Computed values

r2SCAN+rVV10 predicts that charge-compensated Cd-doped tetragonal Hf0.5Zr0.5O2 (P42/nmc) with Cd on 9.38% of cation sites and vacancies on 4.69% of O sites (fully relaxed Zr15Hf14Cd3O61 supercell, one special quasi-random structure) (remark: the tetragonal cell is distorted, and is tetragonal only on average; the cell is held, and may deform if free) has an average transverse effective charge Z*_T of Cd of 2.57 e, an average transverse effective charge Z*_T of Hf of 5.20 e, an average transverse effective charge Z*_T of Zr of 5.32 e and an average transverse effective charge Z*_T of O of -2.63 e.
r2SCAN+rVV10 predicts that Cd-doped monoclinic Hf0.5Zr0.5O2 (P21/c) with Cd on 6.25% of cation sites and charge-compensating vacancies on 3.12% of O sites (fully relaxed Hf15Zr15Cd2O62 supercell, one special quasi-random structure) has an average transverse effective charge Z*_T of Cd of 2.44 e, an average transverse effective charge Z*_T of Hf of 5.14 e, an average transverse effective charge Z*_T of Zr of 5.21 e and an average transverse effective charge Z*_T of O of -2.58 e.
r2SCAN+rVV10 gives polar orthorhombic (Pca21) HfO2 with Cd on 3.12% of the cation sites and compensating vacancies on 1.56% of the O sites (stress-free, one quasi-random Hf31CdO63 cell) an average transverse effective charge Z*_T of Cd of 2.47 e, an average transverse effective charge Z*_T of Hf of 5.18 e and an average transverse effective charge Z*_T of O of -2.59 e.